Computed values

triclinic Ca3MgFe4(CO3)10 (P1) by r2SCAN+U -> density 3.08 g/cm³, energy above competing phases 18 meV/atom